Crystal	Functional	Remark	Result
SrO(001)/W(110) interface	r²SCAN+rVV10	this method failed a lab check: a work of adhesion's change between two substrates	work of separation W<sub>sep</sub> 1.25 J m-2; metal–substrate work of adhesion W<sub>a</sub> (not exceeding 2σ_metal) 1.25 J m-2; wetting angle θ 133 deg
orthorhombic BaTiO<sub>3</sub>(100) with a Ba<sub>3</sub>P<sub>2</sub>O<sub>8</sub>(0001) overlayer	r²SCAN+rVV10 with HSE06 band edges	-	valence band offset ΔE<sub>v</sub> (positive if lower in BaTiO<sub>3</sub>) -0.698 eV; conduction band offset ΔE<sub>c</sub> (positive if lower in BaTiO<sub>3</sub>) 2.85 eV
PtGe<sub>2</sub>(101)/hexagonal BN(0001) interface	r²SCAN+rVV10	-	shortest nearest-neighbor distance across the interface 3.34 Å; interfacial dipole shift 0.504 eV
Al(100)/CuAlTe<sub>2</sub>(103) interface, fit 4	r²SCAN+rVV10	-	shortest nearest-neighbor distance across the interface 2.34 Å; interfacial dipole shift -0.559 eV
Sn(101)/WN(0001) interface	r²SCAN+rVV10	-	work of separation W<sub>sep</sub> 3.32 J m-2; shortest nearest-neighbor distance across the interface 2.81 Å; work function difference (Sn minus WN) -0.813 eV
Rh(111)/PdTe<sub>2</sub>(0001) interface	r²SCAN+rVV10	-	work of separation W<sub>sep</sub> 2.51 J m-2; shortest nearest-neighbor distance across the interface 2.50 Å; work function difference (Rh minus PdTe<sub>2</sub>) 0.377 eV
P-3m1 ZrTe2(0001) on P-4m2 InGaP2(001) [zincblende (100)], fit 2	r²SCAN+rVV10	this method failed a lab check: work of separation	work of separation W<sub>sep</sub> 0.294 J m-2
Bi<sub>2</sub>S<sub>3</sub>(100)/tetragonal BaTiO<sub>3</sub>(110) interface	r²SCAN+rVV10	-	work of separation W<sub>sep</sub> 0.690 J m-2; shortest nearest-neighbor distance across the interface 2.79 Å; interfacial dipole shift 0.216 eV